Relaxed structures from a DFT study of a recoiling Si atom in Si2N2O; sinoite structure, axes c < b < a, bonded to 3 N and 1 O, 200-atom cell at 0 K, 46° from pointing at a bonded neighbour, on a line that passes 0.5 Å from the O atom 3.3 Å ahead

They can include metastable forms, forms that only their symmetry keeps from distorting, and reference structures, such as a clean host or a free molecule. Many lattices were held, and may come from another functional. Learned potentials proposed many of the starting structures, and made any amorphous part.

A supercell after a recoil (80 N, 40 O and 80 Si atoms), relaxed in r2SCAN:
200
Lattice="8.8825 -5.4931 9.7056 -13.3237 2.7465 4.8528 0 -10.9861 -9.7056" pbc="T T T"
O -0.092 -9.828 -7.596
Si -1.653 -10.088 -7.187
N 1.499 -10.363 -5.562
N -1.986 -10.226 -5.498
N -2.597 -7.48 -5.487
O -0.093 -6.566 -4.956
O -4.545 -9.341 -4.909
Si 1.389 -11.883 -4.747
Si -1.69 -11.762 -4.736
Si -6.133 -8.987 -4.717
Si -2.955 -8.996 -4.731
Si -1.668 -6.236 -4.732
N -2.029 -11.575 -3.065
N 1.837 -11.61 -3.098
N -11.24 -8.843 -3.11
N -6.656 -8.83 -3.071
N -2.552 -8.837 -3.069
N -10.903 -6.091 -3.07
N -6.996 -6.062 -3.072
N -2.057 -6.083 -3.062
N 2.489 -8.835 -3.047
O 4.382 -12.442 -2.563
O -0.056 -9.732 -2.584
O -4.552 -7.117 -2.616
O -0.065 -4.266 -2.598
Si 1.515 -10.081 -2.353
Si -11.856 -7.377 -2.415
Si 2.813 -12.806 -2.327
Si -7.649 -10.07 -2.297
Si -1.625 -10.071 -2.319
Si -6.137 -7.35 -2.327
Si -2.968 -7.342 -2.316
Si -7.316 -4.551 -2.3
Si -1.637 -4.58 -2.32
N 1.881 -10.222 -0.668
N -6.738 -4.685 -0.698
N -2.466 -1.967 -0.657
N 2.455 -12.957 -0.649
N 6.318 -12.952 -0.631
N -7.108 -10.189 -0.632
N -1.998 -10.213 -0.645
O -10.336 -7.524 -0.603
N -6.437 -7.467 -0.638
N -2.609 -7.464 -0.634
N 2.461 -7.466 -0.627
N -10.936 -4.75 -0.636
N -1.963 -4.725 -0.638
N 1.851 -4.724 -0.641
O 4.386 -14.824 -0.164
O -0.062 -12.078 -0.176
O 4.394 -9.334 -0.159
O -0.062 -6.614 -0.166
O -4.53 -9.357 -0.144
O -4.411 -3.705 -0.094
O 0.005 -1.067 -0.067
O -8.706 -6.043 0.038
Si 2.818 -14.467 0.103
Si 5.953 -14.473 0.108
Si -1.629 -11.73 0.097
Si 1.506 -11.727 0.095
Si -6.102 -8.989 0.107
Si -2.957 -8.992 0.11
Si 2.822 -8.993 0.097
Si -1.625 -6.247 0.108
Si 1.499 -6.242 0.11
Si -7.13 -6.117 0.148
Si -11.841 -3.499 0.123
Si -2.837 -3.456 0.122
Si -5.98 -3.407 0.119
Si -1.574 -0.727 0.123
Si -10.275 -6.093 0.197
N 2.458 -14.324 1.782
N 6.294 -14.33 1.791
N -7.008 -11.563 1.797
N -1.971 -11.592 1.776
N 1.863 -11.582 1.775
N 6.89 -11.586 1.799
N -6.426 -8.816 1.795
N -2.552 -8.847 1.777
N 2.459 -8.839 1.773
N -1.944 -6.09 1.793
N 1.875 -6.083 1.778
N -6.833 -6.027 1.823
N -11.437 -3.352 1.791
N -6.426 -3.305 1.783
N -2.513 -3.334 1.8
N 2.55 -3.346 1.777
N -10.875 -0.608 1.773
N -7.02 -0.583 1.784
N -2.017 -0.608 1.782
O -4.508 -1.476 2.248
O 4.373 -12.451 2.285
O -4.485 -12.439 2.293
O -0.051 -9.709 2.287
O -4.439 -7.009 2.303
O 4.387 -6.973 2.268
O -8.915 -4.24 2.31
O -0.013 -4.204 2.276
Si -2.92 -12.817 2.53
Si 2.807 -12.812 2.537
Si 5.937 -12.815 2.542
Si -1.616 -10.079 2.53
Si 1.516 -10.066 2.529
Si -7.372 -10.045 2.548
Si -2.873 -7.334 2.543
Si 2.819 -7.32 2.519
Si -1.578 -4.571 2.546
Si 1.558 -4.554 2.526
Si -11.818 -1.838 2.531
Si -6.07 -1.804 2.543
Si -2.95 -1.837 2.533
Si -7.384 0.93 2.523
Si -6.005 -7.323 2.568
Si -10.489 -4.566 2.564
Si -7.333 -4.55 2.555
N -2.532 -12.975 4.196
N 2.441 -12.963 4.213
N -1.987 -10.224 4.205
N 1.881 -10.209 4.203
N 6.881 -10.211 4.216
N -6.407 -7.461 4.232
N -2.53 -7.479 4.218
N 2.459 -7.462 4.193
N 6.306 -7.452 4.216
N -7.018 -4.7 4.236
N -1.968 -4.715 4.218
N 1.885 -4.725 4.203
N -6.401 -1.957 4.227
N -2.661 -1.974 4.219
N 2.47 -2.006 4.192
N -10.838 0.746 4.181
N -7.049 0.773 4.204
O -8.937 -1.132 4.631
O -0.052 -12.065 4.723
O -4.488 -9.319 4.727
O 4.384 -9.321 4.703
O -0.046 -6.581 4.712
O -4.511 -3.887 4.71
O 4.385 -3.885 4.719
O -0.164 -1.304 4.757
Si -10.491 -0.765 4.941
Si -1.624 -11.731 4.963
Si 1.517 -11.714 4.964
Si -6.059 -8.98 4.981
Si -2.912 -8.987 4.968
Si 2.815 -8.968 4.95
Si 5.95 -8.968 4.965
Si -7.364 -6.226 4.968
Si -1.611 -6.233 4.972
Si 1.523 -6.232 4.954
Si -6.064 -3.48 4.98
Si -2.951 -3.504 4.963
Si 2.824 -3.507 4.963
Si -7.39 -0.747 4.954
Si -11.728 1.985 4.956
N -2.532 -8.84 6.639
N 2.446 -8.793 6.614
N 6.323 -8.822 6.638
N -7 -6.082 6.645
N -1.991 -6.085 6.642
N 1.889 -6.067 6.629
N 6.915 -6.067 6.633
N -2.596 -3.337 6.641
N 2.451 -3.336 6.633
N -7.115 -0.584 6.648
N -6.436 -3.319 6.65
O -4.494 -7.006 7.133
O -0.067 -4.217 7.13
O -4.538 -1.442 7.13
O 4.412 -6.952 7.164
O -0.034 -9.746 7.257
Si -1.623 -10.087 7.411
Si -6.068 -7.323 7.397
Si -2.921 -7.332 7.389
Si 2.835 -7.293 7.382
Si 5.987 -7.306 7.393
Si -7.37 -4.565 7.391
Si -1.637 -4.565 7.389
Si 1.503 -4.562 7.387
Si -6.111 -1.788 7.391
Si -2.973 -1.82 7.39
Si -10.274 0.909 7.399
N -2.574 -7.484 9.067
N 2.473 -7.422 9.06
N -1.996 -4.725 9.063
N 1.858 -4.702 9.064
N 6.917 -4.712 9.072
N -2.588 -1.973 9.061
N -6.43 -1.946 9.072
O -0.059 -6.585 9.539
O -4.509 -3.837 9.526
Si -1.63 -6.246 9.804
Si 1.505 -6.218 9.811
Si -6.069 -3.469 9.807
Si -2.944 -3.492 9.805
Si -7.386 -0.732 9.833
N -2.587 -3.351 11.482
O -0.064 -4.214 11.941
Si -1.625 -4.584 12.212
Si -6.054 -1.809 12.247

A supercell after a recoil (80 N, 40 O and 80 Si atoms), relaxed in r2SCAN:
200
Lattice="8.8825 -5.4931 9.7056 -13.3237 2.7465 4.8528 0 -10.9861 -9.7056" pbc="T T T"
O 0.008 -9.754 -7.385
Si -1.588 -10.066 -7.154
N -1.987 -10.209 -5.49
N 1.995 -10.095 -5.539
N -2.608 -7.483 -5.488
O 0.059 -11.939 -5.031
O -0.1 -6.573 -4.954
O -4.549 -9.355 -4.879
Si 1.693 -11.838 -4.776
Si -1.53 -11.712 -4.743
Si -6.14 -9.013 -4.707
Si -2.961 -9.003 -4.726
Si -1.679 -6.243 -4.733
N -1.942 -11.587 -3.072
N 1.901 -11.624 -3.074
N -6.686 -8.856 -3.069
N -11.251 -8.833 -3.056
N -2.545 -8.844 -3.065
N 2.471 -8.82 -3.062
N -7.032 -6.087 -3.071
N -2.087 -6.09 -3.068
N -10.825 -6.035 -3.106
O 4.393 -12.51 -2.563
O -0.025 -9.735 -2.58
O -4.581 -7.143 -2.605
O -0.081 -4.298 -2.618
Si -11.728 -7.302 -2.407
Si 2.827 -12.865 -2.315
Si -7.672 -10.106 -2.292
Si -1.597 -10.068 -2.318
Si 1.543 -10.101 -2.341
Si -6.171 -7.378 -2.321
Si -2.991 -7.352 -2.318
Si -7.335 -4.568 -2.307
Si -1.653 -4.593 -2.322
N 1.907 -10.237 -0.661
N -6.886 -4.723 -0.657
N -10.924 -4.644 -0.664
N 2.454 -12.994 -0.641
N 6.323 -12.971 -0.635
N -7.13 -10.226 -0.629
N -1.991 -10.206 -0.647
O -10.202 -8.349 -0.602
N -6.491 -7.496 -0.639
N -2.628 -7.464 -0.639
N 2.457 -7.471 -0.639
N -1.967 -4.729 -0.64
N 1.837 -4.729 -0.641
N -2.483 -1.973 -0.643
O -0.052 -12.067 -0.168
O -4.547 -9.367 -0.172
O 4.404 -9.314 -0.179
O -0.073 -6.631 -0.171
O -8.903 -6.304 -0.168
O 4.4 -14.835 -0.124
O -4.438 -3.779 -0.135
O 0.015 -1.057 -0.059
Si 2.823 -14.503 0.116
Si 5.973 -14.488 0.115
Si -1.62 -11.722 0.1
Si 1.523 -11.746 0.098
Si -6.124 -9.016 0.095
Si -2.976 -8.995 0.097
Si 2.832 -8.994 0.094
Si -1.636 -6.254 0.1
Si 1.491 -6.253 0.107
Si -7.318 -6.194 0.116
Si -10.455 -6.066 0.14
Si -6.009 -3.477 0.119
Si -2.867 -3.473 0.12
Si -11.86 -3.441 0.118
Si -1.567 -0.735 0.126
N 2.45 -14.354 1.789
N 6.363 -14.33 1.785
N -6.992 -11.595 1.791
N -1.968 -11.579 1.78
N 1.876 -11.602 1.779
N 6.886 -11.585 1.79
N 2.48 -8.856 1.77
N -6.433 -8.847 1.784
N -2.58 -8.835 1.767
N -6.989 -6.085 1.794
N -1.97 -6.088 1.782
N 1.869 -6.112 1.774
N 2.539 -3.373 1.774
N -11.438 -3.337 1.782
N -6.386 -3.347 1.794
N -2.513 -3.333 1.793
N -10.904 -0.595 1.784
N -6.985 -0.622 1.79
N -1.952 -0.585 1.793
O -4.474 -12.452 2.299
O 4.382 -12.515 2.259
O -0.04 -9.705 2.274
O -4.496 -6.975 2.258
O 4.39 -6.962 2.29
O -8.918 -4.222 2.293
O -0.012 -4.22 2.281
O -4.453 -1.482 2.324
Si -2.906 -12.812 2.541
Si 2.812 -12.842 2.538
Si 5.952 -12.828 2.535
Si -7.36 -10.084 2.543
Si -1.613 -10.053 2.512
Si 1.527 -10.08 2.524
Si -6.058 -7.334 2.532
Si -2.929 -7.316 2.521
Si 2.822 -7.337 2.526
Si -7.343 -4.568 2.546
Si -1.578 -4.576 2.537
Si 1.556 -4.584 2.539
Si -11.833 -1.835 2.535
Si -7.374 0.889 2.528
Si -10.492 -4.556 2.552
Si -6.027 -1.833 2.553
Si -2.875 -1.823 2.552
N -2.529 -12.961 4.217
N 2.451 -12.989 4.216
N -1.977 -10.192 4.187
N 1.897 -10.24 4.198
N 6.89 -10.218 4.213
N -6.414 -7.475 4.211
N -2.594 -7.456 4.2
N 2.45 -7.526 4.196
N 6.323 -7.463 4.212
N 1.878 -4.854 4.208
N -6.972 -4.72 4.218
N -1.945 -4.724 4.214
N 2.336 -2.26 4.157
N -6.402 -1.976 4.226
N -2.467 -1.976 4.216
N -7.045 0.746 4.207
N -10.833 0.757 4.205
O -8.943 -1.138 4.637
O -0.041 -12.071 4.66
O -4.497 -9.348 4.712
O 4.404 -9.349 4.687
O -0.08 -6.676 4.723
O 4.387 -3.971 4.74
O -4.455 -3.807 4.689
Si -1.596 -11.699 4.925
Si -2.932 -8.972 4.947
Si -10.498 -0.774 4.948
Si 1.523 -11.739 4.953
Si -6.064 -8.989 4.968
Si 2.838 -9.015 4.953
Si 5.961 -8.976 4.962
Si 1.49 -6.329 4.966
Si -7.353 -6.233 4.958
Si -1.63 -6.247 4.964
Si 2.807 -3.648 4.984
Si -6.028 -3.488 4.972
Si -2.882 -3.479 4.96
Si -7.392 -0.772 4.957
Si -11.723 1.996 4.99
N -2.552 -8.804 6.617
N 2.496 -8.849 6.629
N 6.316 -8.828 6.64
N -7.012 -6.086 6.638
N -2.001 -6.072 6.636
N 1.864 -6.136 6.641
N 6.926 -6.088 6.635
N -6.401 -3.338 6.645
N -2.56 -3.33 6.642
N -7.107 -0.611 6.649
N 2.475 -3.409 6.658
O -4.511 -6.981 7.119
O -0.048 -4.245 7.139
O -4.504 -1.437 7.117
O -0.026 -9.673 7.196
O 4.41 -6.954 7.177
Si -1.606 -10.015 7.379
Si -6.078 -7.324 7.391
Si -2.941 -7.3 7.382
Si 2.841 -7.335 7.394
Si 5.984 -7.312 7.398
Si -7.363 -4.566 7.388
Si -1.622 -4.565 7.392
Si 1.513 -4.62 7.401
Si -6.078 -1.799 7.386
Si -2.932 -1.807 7.376
Si -10.291 0.866 7.451
N 2.46 -7.48 9.066
N -2.607 -7.432 9.064
N 1.88 -4.753 9.075
N -1.972 -4.707 9.068
N 6.927 -4.726 9.069
N -6.405 -1.965 9.066
N -2.575 -1.961 9.057
O -4.485 -3.843 9.542
O -0.066 -6.591 9.584
Si 1.512 -6.262 9.826
Si -1.636 -6.226 9.819
Si -6.049 -3.485 9.807
Si -2.922 -3.477 9.81
Si -7.392 -0.776 9.831
N -2.558 -3.337 11.489
O -0.056 -4.273 11.938
Si -1.624 -4.584 12.231
Si -6.04 -1.83 12.246
